Calculated properties

Task: estimate the transition-state theory on PBEsol result for a single Mo adatom at a B step (with a triangular microfacet) of Pd(111) (remark: the same calculation in r2SCAN+rVV10 missed its lab check on barriers; the adatom is metastable, as it's lower once it enters or rearranges the surface; a lower route may have been missed; the program warned about an electronic state; functionals disagree on its spin; the prefactor is assumed, and may be tenfold off; only a scale, as the barrier is under 3 kT).
Answer: exchange rate per path for step descent at 400 °C 3.8e+11 s⁻¹

Q: What does a mean-field microkinetic model on r2SCAN+rVV10//rev-vdW-DF2 (worse than guessing on published processes) give for molybdenum thermal ALD on the Mo(111) surface by alternating MoOCl4 and Al(CH3)3 pulses (doses: 10 Pa for 2 s then 100 Pa for 10 s, with 5 s purges) (remark: this model missed its lab check; a real surface may go on oxidising; saturation is unsure, as dense layers rebuild the surface; self-limited growth)?
A: The net per-cycle Mo growth at 400 °C is 11 atoms/nm².

Task: estimate the GGA-PBEsol result for C diffusion along the coincidence interface of Ru(0001) with Si-terminated 3C-SiC(111) (4:3 lattice match, 30° rotation, strains of 1.4% and 1.4% in SiC) (remark: the same calculation in r2SCAN missed its lab check; an idealized interface).
Answer: energy of substitutional C above the most favourable C configuration there 1.44 eV and energy of the C interstitial relative to the lowest-energy C configuration there 0.00 eV

Task: estimate the r2SCAN ΔSCF on r2SCAN+rVV10 geometries result for a Zn atom (bonded to 4 W of the surface) of the adsorbed product of the step ZnEt* → Zn* + Et* (earlier: ZnEt2 dissociates at its bond to Et) on clean W(110) (coverage 0.88 × 10¹⁴ cm⁻²) (remark: not checked against measurements; the product may have lower forms).
Answer: work-function-corrected Zn 2p3/2 core-level shift relative to Zn bonded to 2 C in gaseous ZnEt2 (adsorbate-free surface Φ added) -2.47 eV, initial-state part of the Zn 2p3/2 shift (relative to Zn bonded to 2 C in gaseous ZnEt2, after adding the adsorbate-free surface's work function) 1.02 eV and final-state (screening) part of the Zn 2p3/2 shift (relative to Zn bonded to 2 C in gaseous ZnEt2, after adding the adsorbate-free surface's work function) -3.49 eV

Q: What does GGA-PBEsol give for a perovskite cell of 8 BaTiO3 units with co-substitution of 2 Ba by La and 2 Ti by Ga (one special quasirandom structure, relaxed to σ = 0, space group Cm, pseudocubic a ≤ b ≤ c, single-domain, T = 0 K, constant strain) (remark: the same calculation in r2SCAN+rVV10 missed its lab check; seems to include a switch that may be irreversible; the cell is polar, so this may be a frozen ferroelectric's response)?
A: The relative permittivity εr in the a direction from the D–E chord between ±1 MV/cm is 192, the field-induced polarization along a at 1 MV/cm (stiffer sense) is 10.39 μC/cm2, the energy-storage density W at E = 1 MV/cm (E ∥ a, stiffer sense) is 4.19 J/cm³, the P(1 MV/cm) − P(0) along a in the softer sense is 23.50 μC/cm2 and the dielectric energy density under 1 MV/cm applied in the more polarizable sense along a is 4.08 J/cm³.

Task: estimate the r2SCAN+rVV10 result for layered hexagonal (held flat) AlN with Ca on 8.33% of the cation sites and Zr on 8.33% of the cation sites (clamped to the wurtzite phase's (0001) plane at +1% biaxial strain, one quasi-random Al40Ca4Zr4N48 cell).
Answer: effective coordination number of nitrogen 3.5 and mean bond length around N 1.884 angstrom

Task: estimate the RPBE//rev-vdW-DF2 result for the reaction ZrHCp2Cl* + H* → ZrCp2Cl* + H2* on Al-terminated D023-ZrAl3(110) (remark: this method puts whole depositions too far uphill).
Answer: surface reaction energy ΔE, each adsorbate in its own cell 0.59 eV

Q: What does HSE give for Al-substituted Zr site in an a-ZrO2 stack with TiN(001) electrodes on both sides and 5.2 more O per square nanometre (mixed N/O site (1 N, 6 O), 2.5 Å from the electrode's outermost plane at interface 1, 8.6×10¹³ cm⁻²) (remark: one site in one model)?
A: The ΔN_Bader of the electrode due to the defect (positive for electrons gained) is -0.39 and the QTAIM atomic charge of Al is 2.57 e.

Task: estimate the r²SCAN result for a Zn atom (bonded to 4 O; 3.18 Å from the defect) at interstitial H (charge -1; as H on metal; nearest metals Zn at 1.6 Å, In at 1.8 Å, Zn at 2.4 Å, Zn at 2.9 Å and Zn at 3.1 Å) in amorphous In-Zn-O with In:Zn = 1:2 (remark: not checked against measurements; a learned potential made the glass; usually not the lowest form at this charge; without the cell's charged background, about 0.2 eV higher per unit of positive charge; with the core hole its sign may differ).
Answer: initial-state contribution to the Zn 1s binding energy shift from the average over Zn atoms in the defect-free film 0.33 eV and initial-state contribution to the Zn 1s binding energy shift, referenced to the same atom with no defect present -0.01 eV

Task: estimate the harmonic transition-state theory on r2SCAN+rVV10//rev-vdW-DF2 result for the transformation of surface-bound Ta(NH)I3 into surface-bound Ta(HI)NI2 on the nitrogen-terminated (10-11) face of epsilon-TaN (remark: the same calculation in rev-vdW-DF2 missed its lab check on barriers; a pose with a barely broken bond is lower; the path's real top is probably higher; only an estimate, as no saddle converged).
Answer: log₁₀ of the forward rate constant kf (s⁻¹) at 200 °C 6.5, log₁₀ of the forward rate constant kf (s⁻¹) at 300 °C 7.8 and log₁₀ of the forward rate constant kf (s⁻¹) at 400 °C 8.6

Q: What does HSE06 on r2SCAN geometries give for a Ga atom (with a share of the trapped electrons; neighbours O at 1.88 and 1.90 Å; H at 1.79 Å; nearest metal Zn at 2.32 Å; 1.4 Å from the defect) at an O vacancy holding one H (charge -1; as H on metal; the missing O was bonded to 2 Ga and 1 Zn; nearest metals Ga at 1.4 Å, Zn at 1.8 Å, Ga at 2.2 Å, Ga at 3.1 Å and Ga at 3.2 Å) in amorphous Ga-Zn-O with Ga:Zn = 2:1 (remark: such values missed their lab check; a learned potential made the glass; metals trap two of the electrons)?
A: The gallium-71 quadrupolar coupling C_Q is -36.5 MHz and the quadrupolar asymmetry is 0.73.

Task: estimate the optB88-vdW//rev-vdW-DF2 result for Rh(acac)(CO)2* = Rh(acac)(CO)* + CO* on B-covered Rh(211), 11.2 B per nm² (1.78 nm² cell, acac: acetylacetonate) (remark: the same calculation in rev-vdW-DF2 missed its lab check on clean surfaces' barriers; the surface itself rearranges; it binds differently on the clean surface).
Answer: change in transition-state energy from the clean surface, with both energies relative to the gas 0.78 eV

Task: estimate the DD-PBE0 on HSE06 geometries result for beryllium replacing boron (Be_B) in h-boron nitride (at the measured lattice, charge 0, spin 1/2, about C2v symmetry, nucleus: N with 3 B at 1.44 to 1.45 Å, 2.45 Å from the atom with the most spin, mean of 2 alike).
Answer: ¹⁴N isotropic hyperfine coupling constant 1.90 MHz, nitrogen-14 anisotropic hyperfine parameter (A∥ − a)/2 2.57 MHz, e²Qq/h (¹⁴N) -0.45 MHz and Voronoi spin population of the atom 0.049 electrons

Task: estimate the r²SCAN result for the Σ9(221)[1-10] STGB in CsCl-type RuAl with Ti substituted for Ru (GB solute coverage = 3.75 atoms nm⁻²).
Answer: min. Ti-Al interatomic distance, d_min 2.61 angstrom, min. Ti-Ru interatomic distance, d_min 2.64 angstrom, Bader charge qB of the Ti impurity 1.25 e and expansion normal to the boundary relative to the clean boundary 0.10 angstrom

Q: What does PBEsol on HSE06 geometries give for a pair made of tin replacing hafnium and magnesium replacing hafnium (Sn_Hf–Mg_Hf) in baddeleyite-type hafnium dioxide (charge -1, spin 1/2, about C1 symmetry, nucleus: Sn with 7 O at 2.04 to 2.36 Å, part of the defect, 2.21 Å from the atom with the most spin) (remark: this charge is never the stable one)?
A: The Voronoi spin population of the atom is -0.005 electrons.

Q: What does DD-RSH-CAM give for potassium replacing aluminum (K_Al) in Al4Sb3As (#215) (chemically ordered alloy) (remark: a further charge may be stable)?
A: The highest stable charge q is 1 e and the lowest stable charge state is -2 e.

Task: estimate the PBEsol ΔSCF on r2SCAN+rVV10 geometries result for a Hf atom (bonded to 4 F, and to 2 O of the surface) of intact adsorbed HfF4 on amorphous SiO2 terminated with 2.1 OSiMe3 and 2.1 OH per nm² (coverage 0.69 × 10¹⁴ cm⁻²) (remark: not checked against measurements; one small patch, and a learned potential made the glass; the surface is metastable, as it has a lower form; less sure for a transition metal in a compound).
Answer: Hf 4f7/2 binding energy shift relative to Hf bonded to 4 F in gas-phase HfF4 -2.76 eV

Task: estimate the r2SCAN on r2SCAN+rVV10 geometries result for an N atom (in NH2; bonded to 2 H, and to 2 Co of the surface) of the adsorbed product of the step NH3 → NH2* + H* (NH3 dissociates at a bond to H) on clean Co(0001) (coverage 1.19 × 10¹⁴ cm⁻²) (remark: the product may have lower forms).
Answer: net Bader charge of the nitrogen atom in the ground state -1.23 e, Bader charge on N in the core-hole state, including the charge of the hole -1.26 e and Bader electron gain ΔN of the adsorbate in response to core ionization (overestimates the transferred charge) 0.55

Q: What does ωB97M-V/SMD//B3LYP-D4 give for the first TS on the Si–O cleavage pathway for water attack on the SiO2 model cluster Si(OSiH3)(OH)2-OSiH3 in aqueous solution (1 further explicit water, in pure water, associative path; at this point: Si-O forms and 2 H transfers)?
A: The Si(central)–O(leaving) Wiberg index is 0.52, the central Si atomic charge (IAO) is 1.87 e, the q_IAO(leaving O) is -0.90 e and the Wiberg bond index of the forming Si–O bond is 0.57.

Q: What does G0W0 from r2SCAN + r2SCAN relaxation energies give for gold at an interstitial site (Au_i) in ceria (cerium(IV) oxide) (remark: a lower state may be missing; spin-orbit coupling matters here, and is left out; less sure for a partly filled d or f shell; r2SCAN misplaces the host's 4f levels; an unsure finite-size correction; a charge may not be stable; the host's gap may be too narrow; not converged with the cell's size; not checked against measurements)?
A: The charge-state transition level (5+/4+) referenced to the VBM is 0.31 eV and the charge-state transition level (4+/3+) referenced to the VBM is 0.21 eV.

Q: What does DD-PBE0 on HSE06 geometries give for manganese replacing hafnium (Mn_Hf) in hafnium zirconate (#7) (polar orthorhombic phase, Hf and Zr in alternate (001) planes, charge -2, spin 5/2, about C1 symmetry, nucleus: O with 2 Zr at 2.11 to 2.19 Å, 1 Mn at 2.17 Å and 1 Hf at 2.18 Å, 2.17 Å from the atom with the most spin)?
A: The ¹⁷O isotropic hyperfine coupling constant is -6.24 MHz, the ¹⁷O anisotropic HFCC A_aniso (A∥ = A_iso + 2A_aniso) is -1.00 MHz, the ¹⁷O quadrupole coupling constant is -1.07 MHz and the Voronoi spin population of the atom is 0.041 electrons.

Task: estimate the HISS result for an As dangling bond (backed by one As, one Ga and one In) near the interface of Al2O3 on As-terminated In0.5Ga0.5As(001) (1.3 Å into the In0.5Ga0.5As from interface 1, the upper As-terminated (001) face of In0.5Ga0.5As against Al2O3, total charge 0, reaction: among the atoms of As-H + HCl, a step that breaks As-H and As-H and forms H-H) (remark: one path at one site in one model; a lower spin state wasn't relaxed; not checked against measurements).
Answer: EIS − [E(neutral passivated site) + E(HCl, gas)] -0.83 eV and energy of the reaction end point, taking the isolated charge-neutral passivated site plus HCl(g) as zero 0.23 eV

Q: What does r²SCAN give for a pair made of fluorine replacing nitrogen and beryllium replacing gallium (F_N–Be_Ga) in wurtzite gallium(III) nitride (#186) (net charge -1, C1 with pseudo-Cs symmetry)?
A: The fluorine–beryllium bond distance in the defect center is 1.632 angstrom and the net spin magnetic moment is 0 Bohr magnetons.

Task: estimate the rev-vdW-DF2 result for a bilayer of PtSSe (S-Pt-Se from the bottom) midway between AbC AcB and AbC BaC stacking (anion positions in capital letters, lowest atomic plane first) (remark: not checked against measurements; sensitive to the choice of valence shells).
Answer: stacking energy with respect to AbC AcB 21.96 meV per unit cell and vertical distance between the nearest atomic planes of adjacent layers 2.942 angstrom

Q: What does HSE give for Si_Ga near the Si3N4/Al0.25Ga0.75N heterointerface on the polar faces (interface 2: N-polar Al0.25Ga0.75N(000-1) against Si3N4, site 1.5 Å into Al0.25Ga0.75N with 4 N neighbours) (remark: one site in one model; one charge is only metastable; this method missed its lab check)?
A: The thermodynamic charge transition level ε(+1/-1) referenced to the Al0.25Ga0.75N valence band maximum is 4.15 eV, the conduction band minimum of Al0.25Ga0.75N minus the (+1/-1) charge transition level is -0.42 eV, the (+1/-1) charge transition level above the a-Si3N4 VBM is 3.67 eV and the EC − Et (+1/-1, a-Si3N4) is 0.77 eV.

Q: What does HSE06-D3(BJ)//r2SCAN+rVV10 give for the etch step (*N)(*O)2Si(NH2) + HF(g) + NH3(g) → (*N)(*O)SiF(NH2) + *OH + NH3(g) (HF breaking the Si-O back bond, with NH3 as the proton's relay) on non-crystalline Si2N2O with functional groups at areal densities of 1.7 nm⁻² (NH2), 3.4 nm⁻² (OH) and 3.4 nm⁻² (NH) (at the silicon atom that originally has 1.63 and 1.64 Å Si-O bonds and 1.71 and 1.72 Å Si-N bonds, losing the 1.63 Å bond, 1.18 nm² per cell) (remark: not checked against measurements; one patch of a glass that a learned potential made; one site of one small amorphous model; the surface is metastable, as it has a lower form)?
A: The E(separated products) − E(separated reactants) at the best site found is -0.61 eV.

Task: estimate the spin-polarized r2SCAN+rVV10 on geometries relaxed without spin result for a tetragonal PbZr0.5Ti0.5O3(001) thin film (space group P4mm) with vanadium (001) top and bottom electrodes shorted together (16 cation planes thick, ending in (Zr,Ti)O2 below and PbO above, ordered alloy, bcc V strained to fit the film, single domain, at the bottom electrode) (remark: the same calculation in r2SCAN+rVV10 missed its lab check; the electrode is strained by up to 5.3%; a band edge is near the Fermi level in r2SCAN+rVV10, so carriers may spill into the film; an interface reacted; carriers spilled into the film in r2SCAN+rVV10, so barriers and fields reflect a pinned band edge, not the interface; includes any change in the interface's bonding).
Answer: electron barrier with polarization pointing away from the electrode minus that with it pointing toward the electrode 0.52 eV

Task: estimate the r²SCAN result for Zr on Ti's site at the top of the slip by 1/3[-12-10] on (10-10) in titanium (#194) (remark: this method probably overstates the magnetism).
Answer: m_Zr at the fault-plane nearest site 0.02 Bohr magnetons and local magnetic moment on Zr in the bulk-like region away from the fault 0.00 Bohr magnetons

Q: What does r²SCAN give for an Ru atom dissolved interstitially in amorphous WO3 (charge state q = +3, arithmetic mean over cells) (remark: not checked against measurements; a learned potential made the glass; a lower path may be missing; the glass settles at the lowest site, which raises the barrier)?
A: The ΔE‡ for 10 Å migration from the lowest-energy site is 2.59 eV.

Task: estimate the HISS result for N on O's site near the interface of amorphous HfO2 on amorphous InGaZn4O7 (0.2 Å into the amorphous InGaZn4O7 from interface 2, at a site bonded to 2 Hf + 1 Zn, Fermi level at the VBM of amorphous InGaZn4O7, against N2 molecules and O2 molecules) (remark: one site in one model; not converged with the cell's size; not checked against measurements).
Answer: defect formation energy E_f for q = +5 -7.29 eV

Task: estimate the PBEsol on HSE06 geometries result for Mn on Si's site in zinc-blende SiGe (F-43m) (an ordered alloy, charge 0, spin 3/2, about C3v symmetry, nucleus: Ge with 4 Si at 2.40 to 2.41 Å, 6.05 Å from the atom with the most spin, mean of 6 alike) (remark: may be spin-contaminated; sensitive to the k-mesh; the isotropic part lacks core polarization).
Answer: isotropic component of the germanium-73 hyperfine tensor 0.25 MHz and ⁷³Ge dipolar hyperfine constant T (A∥ = a_iso + 2T) 0.29 MHz

Q: What does HISS + transition-state theory with r2SCAN prefactors give for H_i defect in amorphous Ga-Zn oxide, cation ratio Ga:Zn = 1:2 (realization no. 3 of the 156-atom cell) (remark: a learned potential made the glass; the activation energy is too high, to judge by measurements)?
A: The log10 of the defect diffusion coefficient in cm²/s for charge state +1 at 100 °C is -21.8, the log10 of the defect diffusion coefficient in cm²/s for charge state +1 at 200 °C is -17.4, the log10 of the defect diffusion coefficient in cm²/s for charge state +1 at 300 °C is -14.5 and the log10 of the defect diffusion coefficient in cm²/s for charge state +1 at 400 °C is -12.5.